Simulation summary

Q: What does DFT-PBEsol give for ScTaRu2 (space group Fm-3m)?
A: The N(EF) is 0.112 states/eV per atom.

Q: What does DFT-HSE06 give for the C(N) defect (site 4 of 4) in Ge2HfN4 (space group Cc, monoclinic) (1 out of 16)?
A: The calculated highest occupied to lowest unoccupied eigenvalue gap is 1.460 eV, the total spin moment ms of the cell is 1 Bohr magnetons and the maximum local spin moment is 0.401 Bohr magnetons.

Q: What does DFT-PBEsol give for Mn2IrGe (space group F-43m, cubic)?
A: The density of states within about 0.2 eV of the Fermi energy is 0.721 states/eV per atom, the average electron speed at the Fermi level is 2.076 10⁵ m/s, the spin polarisation in the vicinity of the Fermi level is 97.93 % and the maximum local spin moment is 2.880 Bohr magnetons.

Task: estimate the DFT-PBE result for the Ge(Hf) defect (site 1 of 2) in ZrHf3O8 (space group P-4m2, tetragonal) (1 out of 6).
Answer: calculated maximum bandgap in the neighbourhood of the Fermi energy 3.640 eV and calculated highest occupied to lowest unoccupied eigenvalue gap 3.640 eV

Task: estimate the revPBE+D3(BJ) result for the (110) surface of beta-brass (CuZn) (space group Pm-3m) (6.3 Å film).
Answer: density of states within about 0.2 eV of the Fermi energy 0.372 states/eV per atom

Q: What does GFN1-xTB (tight binding) give for the P(C) defect in C (space group I4_1/amd, tetragonal) (1-in-32 doping, with -1% equibiaxial strain parallel to (001))?
A: The calculated maximum bandgap in the neighbourhood of the Fermi energy is 5.493 eV and the calculated highest occupied to lowest unoccupied eigenvalue gap is 0.000 eV.
When undoped C (diamond, Fd-3m) is measured, the band gap is 5.3 eV (298 K).

Q: What does DFT-HSE06 give for a slab cut parallel to the (11-20) plane of InAlN2 (ca. 8 Å thick, in the ordered crystal's own setting, outermost In sites occupied by Ga)?
A: The E_vac − E_CBM is 3.87 eV.

Task: estimate the MACE-MPA-0 (machine-learned potential) result for the (110) surface plane of CsCl-type MgPd (space group Pm-3m, cubic) (4.5 Å thick layer).
Answer: E_surf 1.01 J m⁻²

Task: estimate the DFT-PBE result for TiV3O8 (space group Immm, orthorhombic).
Answer: density of states within about 0.4 eV of the Fermi energy 0.489 states/eV per atom, spin polarisation in the vicinity of the Fermi level 89.05 % and maximum local spin moment 0.806 Bohr magnetons

Q: What does DFT-PBEsol give for the Ga(Zn) defect (next to 3 S and 1 Te) in Zn2STe (space group R3m, rhombohedral) (12.5% Ga doping)?
A: The unit-cell parameter a is 4.102 Å, the unit cell dimension c is 19.70 Å, the ⟨dNN⟩ (dopant site, 4-fold coordination) is 2.582 Å and the ΔV_atom/V_atom is 2.118 %.

Task: estimate the PBE+D4 result for a 2D form of Sb2Se3 (space group Pnma, orthorhombic) (2 monolayers).
Answer: cleavage energy Ecl 0.53 J m⁻²

Q: What does AM05 give for a slab cut parallel to the (010) plane of Y3Sc2InN6 (~7 Å thick ({110} of the parent tetragonal lattice), outermost Y replaced by Al) (remark: doubtful: the gap is so narrow that the bands may be crossed or inverted)?
A: The calculated lowest direct bandgap is 0.113 eV.

Task: estimate the RPBE+D3 result for the (0001) surface plane of trigonal Te (space group P3_121, trigonal) (10.0 Å thick layer).
Answer: calculated bandgap energy 0.00 eV
As measured, bulk Te (P3121) has a band gap of 0.33 eV (0 K).

Q: What does DFT (LDA) give for the (10-11) surface plane of Mg3Cd (space group P6_3/mmc, hexagonal) (7.4 Å thick layer)?
A: The work function Φ is 3.90 eV.

Q: What does DFT-PBE give for the Vac(Ni)^{0} defect in BaNi2P4 (space group I4/mmm, tetragonal) (periodic cell with 28 atoms)?
A: The density of states within about 0.4 eV of the Fermi energy is 0.366 states/eV per atom.

Task: estimate the PW91 result for the (100) surface plane of In2O3 (space group C2/m, monoclinic) (17.4 Å thick layer) (remark: doubtful: it includes the strain energy of another functional's geometry).
Answer: E_surf 0.74 J m⁻²